Neutral antisite iridium on the zinc sublattice (Ir_{Zn}) in cubic ZnIr7 (Fm-3m) (32-atom cell) was studied in hybrid DFT (HSE06) (remark: doubtful), where its mean density of states in a window of roughly ±0.4 eV centred on EF equals 0.566 states/eV per atom. S substituting for N in Ti5Ge3N (P63/mcm) (1 in 4) was studied in hybrid DFT (HSE06) (remark: doubtful: the average over energy may be far from the value at the Fermi level itself, and can even change the other way), where its mean density of states in a window of roughly ±0.4 eV centred on EF equals 0.396 states/eV per atom. Within AM05, trigonal BiPd2Te3 (P-3m1) is found to have a mean density of states in a window of roughly ±0.4 eV centred on EF of 0.497 states/eV per atom. Within hybrid DFT (HSE06), a neutral Al-on-Cu antisite in HfTiCo2Cu2Al2 (P-4m2) (32-atom cell) is found to have a mean density of states in a window of roughly ±0.4 eV centred on EF of 0.508 states/eV per atom. Within DFT-PBEsol, tetragonal Pd14MnMg (P4/mmm) is found to have a mean density of states in a window of roughly ±0.4 eV centred on EF of 1.240 states/eV per atom, a spin polarization near the Fermi level of 3.30 % and a maximum spin magnetic moment on a single atom of 3.931 μB. A neutral C vacancy (site 2 of 3) in Ti5TaC5 (P-1) (33-atom cell) was studied in DFT (r2SCAN) (remark: doubtful: the average over energy may be far from the value at the Fermi level itself, and can even change the other way), where its mean density of states in a window of roughly ±0.4 eV centred on EF equals 0.390 states/eV per atom. trigonal RhZr6As2 (P31m) was studied in DFT-PBEsol, where its mean density of states in a window of roughly ±0.4 eV centred on EF equals 0.814 states/eV per atom. tetragonal RhRu3Y4 (P4/mmm) was studied in DFT (r2SCAN), where its mean density of states in a window of roughly ±0.4 eV centred on EF equals 0.626 states/eV per atom. orthorhombic Y3LaTe4 (Cmmm) was studied in HISS, where its mean density of states in a window of roughly ±0.4 eV centred on EF equals 0.510 states/eV per atom. Within DFT (r2SCAN), a lead-on-aluminum substitution (Pb_{Al}) in tetragonal Al4RhIr3 (I4/mmm) (1 in 16) is found to have a mean density of states in a window of roughly ±0.4 eV centred on EF of 0.241 states/eV per atom. Within r²SCAN+D3(BJ), P substituting for Se (site 1 of 3) in HfZrSe3Te (P-3m1) (1 in 18) is found to have a mean density of states in a window of roughly ±0.4 eV centred on EF of 0.177 states/eV per atom. A sulfur-on-boron substitution (S_{B}) in CrB-type nickel monoboride (1 in 12) was studied in hybrid DFT (HSE06), where its mean density of states in a window of roughly ±0.4 eV centred on EF equals 0.244 states/eV per atom. Within hybrid DFT (HSE06), a boron-on-carbon substitution (B_{C}) (site 1 of 3) in orthorhombic SnSi5C3Ge3 (Pmm2) (1 in 12) is found to have a mean density of states in a window of roughly ±0.4 eV centred on EF of 0.074 states/eV per atom. Within DFT (LDA), a manganese-on-platinum substitution (Mn_{Pt}) in cubic Pt3NaO4 (Pm-3n) (1 in 12) is found to have a mean density of states in a window of roughly ±0.4 eV centred on EF of 0.235 states/eV per atom, a spin polarization near the Fermi level of 11.73 %, a net magnetic moment of the simulation cell (spin only) of 3.544 μB and a maximum spin magnetic moment on a single atom of 3.150 μB. Within hybrid DFT (HSE06), neutral antisite molybdenum on the niobium sublattice (Mo_{Nb}) in trigonal MoNbZrN3 (P-3m1) (48-atom cell) is found to have a mean density of states in a window of roughly ±0.4 eV centred on EF of 0.328 states/eV per atom. Fe substituting for Pt (next to 3 Ag and 9 Pt) in Pt3Ag2 (P-3m1) (1 in 21) was studied in DFT-PBEsol, where its mean density of states in a window of roughly ±0.4 eV centred on EF equals 0.747 states/eV per atom, its spin polarization near the Fermi level equals -6.16 %, its net magnetic moment of the simulation cell (spin only) equals 4.705 μB and its maximum spin magnetic moment on a single atom equals 3.313 μB. Within AM05, a neutral oxygen interstitial defect (O_{i}) in cubic Zn7Ta (Fm-3m) (32-atom cell) is found to have a mean density of states in a window of roughly ±0.4 eV centred on EF of 0.372 states/eV per atom. Within optPBE-vdW, a neutral He interstitial in La2Ir4InAs3 (P-4m2) (30-atom cell) is found to have a mean density of states in a window of roughly ±0.4 eV centred on EF of 0.502 states/eV per atom. Within HSEsol, a cadmium-on-gallium substitution (Cd_{Ga}) in cubic GaCuPdIr (F-43m) (1 in 8) is found to have a mean density of states in a window of roughly ±0.4 eV centred on EF of 0.299 states/eV per atom. An aluminum-on-germanium substitution (Al_{Ge}) in monoclinic Ti2Hf2GeSi7 (C2) (1 in 4) was studied in hybrid DFT (HSE06), where its mean density of states in a window of roughly ±0.4 eV centred on EF equals 0.276 states/eV per atom. Within DFT-PBEsol, tetragonal CoRh2Mo (I4/mmm) is found to have a mean density of states in a window of roughly ±0.4 eV centred on EF of 0.980 states/eV per atom, a spin polarization near the Fermi level of -18.49 % and a maximum spin magnetic moment on a single atom of 1.310 μB. Within vdW-DF, AgInSe2 (R-3m) is found to have a mean density of states in a window of roughly ±0.4 eV centred on EF of 0.347 states/eV per atom. Within hybrid DFT (HSE06), an aluminum-on-tin substitution (Al_{Sn}) in tetragonal Sn2GaMg9 (P4/mmm) (1 in 8) is found to have a mean density of states in a window of roughly ±0.4 eV centred on EF of 0.333 states/eV per atom. A neutral Si vacancy in CaZnSi (P63/mmc) (54-atom cell) was studied in DFT (r2SCAN), where its mean density of states in a window of roughly ±0.4 eV centred on EF equals 0.303 states/eV per atom.